Computed values

fluorinated m-HfO2(-111) at a coverage of 18.3 F atoms nm⁻², surface Hf atom (bonded to 4 F and 4 O; 2.2 Å below the adsorbate-free surface's top heavy atom) beside intact adsorbed EtSH, adsorption density 0.76 nm⁻² by r²SCAN ΔSCF on r²SCAN+rVV10 geometries (remark: its lab check passed, but had no case like this; the surface is metastable, as it has a lower form; its calibration, in a metal, may not carry over; a bond of the surface opens; less sure for a transition metal in a compound) => core-level Hf 4f7/2 binding energy (from the vacuum level of the adsorbate-free surface, calibrated to one measured line) 24.77 eV